DFT results

ScSbTe (No. 62), (010) surface plane, film 4.0 angstroms in thickness
functional: r²SCAN
average nearest-neighbor distance ⟨dNN⟩: 2.851 angstrom
slab thickness between the outermost nuclei: 2.813 angstrom
minimum interatomic distance: 2.839 angstrom